DFT (PBEsol) run on LaLu3Co2Sn5 (Cm, No. 8) finished: heat of formation = -0.59 eV atom⁻¹
DFT-LDA run on In4Se3S (P2/m, No. 10), 2D sheet, 1 layer thick finished: calculated minimum direct energy gap = 1.538 eV
AM05 run on Pb6CdTe7 (I4/mmm), neutral Te vacancy (site 2 of 4), 28-atom cell, from the pure elements (remark: doubtful: it includes the strain energy of another functional's geometry) finished: ΔEf = 1.93 eV
HSE06 hybrid DFT run on Pt3Ni (Pmmm, No. 47), (110) slab, d_slab = 8.8 Å finished: calculated band-gap energy = 0.00 eV
r2SCAN meta-GGA run on AuCu3-type YbTl3, (111) slab, d_slab = 5.4 Å finished: surface energy σ = 0.47 J m⁻²
DFT (PBEsol) run on Ti4Ru2NiAl9 (P4mm, No. 99), neutral V_Ru defect (site 1 of 2), 32-site supercell finished: density of states within about 0.4 eV of the Fermi energy = 0.693 states/eV per atom
HSE06 hybrid DFT run on Cd2Zn3S3Se2 (Imm2), (100) surface, 7.9 Å film finished: calculated minimum direct energy gap = 2.767 eV
r2SCAN meta-GGA run on TaVO5 (Pmc21), neutral O vacancy (site 2 of 5), 28-atom cell, from the pure elements finished: ΔEf = 5.34 eV
r2SCAN meta-GGA run on AgSbTe2 (P-3m1, No. 164), neutral Ag_Sb defect (site 2 of 2), 36-site supercell finished: average outward relaxation of the first-neighbor shell around the defect = -0.038 Å, maximum host-atom displacement = 0.286 Å
optPBE-vdW run on A15 Mo3Pt finished: density of states within about 0.4 eV of the Fermi energy = 1.059 states/eV per atom
HSE06 hybrid DFT run on Ca6PdAu5 (Cmmm, No. 65), (010) slab, d_slab = 7.5 Å (remark: doubtful: it includes the strain energy of another functional's geometry) finished: surface energy σ = 0.62 J m⁻²
HSE12 run on NiIn2 (Fddd), (010) surface, 11.7 Å film finished: electron work function = 3.98 eV
DD-r2SCANH+SOC run on Hf4Fe2PdPtSb4 (I-4) finished: calculated band-gap energy = 1.35 eV
r2SCAN meta-GGA run on GdPdSb (P63mc, No. 186), (10-10) slab, d_slab = 15.8 Å finished: electron work function = 4.40 eV
N12-SX run on La2STe2 (Cmc21, No. 36), (110) slab, d_slab = 8.7 Å finished: electron affinity = 3.36 eV
optPBE-vdW run on TiBr2I (Ama2, No. 40) finished: density of states within about 0.4 eV of the Fermi energy = 1.103 states/eV per atom, largest local magnetic moment (spin contribution) = 0.145 Bohr magnetons